LDA gives the point defect Si_{Ge} (6-fold site) in monoclinic Cs2Ge3Te5 in C2/m, no. 12 (1 in 9) a calculated energy separation between the highest filled and lowest empty states of 0.000 eV. SevenNet-l3i5 (machine-learned potential) gives a (110) slab of tetragonal Zr4VCN4 in I4mm, no. 107 (6.8 Å film) a surface energy σ of 1.19 J/m2. HSE06 predicts that a (100) slab of tetragonal SrCoSi in P4/nmm, no. 129 (7.7 Å film) has a calculated energy band gap of 0.00 eV. HISS gives a (110) slab of tetragonal Sc3CoZn2 in P4/mmm, no. 123 (4.5 Å film) an average DOS within approximately ±0.2 eV of the Fermi level of 0.431 states/eV per atom, a spin polarization near the Fermi level of -16.05 % and a maximum atom-resolved spin moment of 1.714 μ_B.